Calculated properties

| Crystal | Space group | System | Method | Result |
|---|---|---|---|---|
| tetragonal FePt2Hg | #123 | - | optB88-vdW | electronic density of states near the Fermi level (within about 0.2 eV) 0.651 states/eV per atom; average Fermi velocity 4.629 10⁵ m/s; spin polarization near EF -52.30 %; largest local magnetic moment (spin contribution) 3.011 μB |
| tetragonal NbMoPd | #129 | +1% biaxial strain parallel to (001) | LDA | electronic density of states near the Fermi level (within about 0.2 eV) 0.716 states/eV per atom |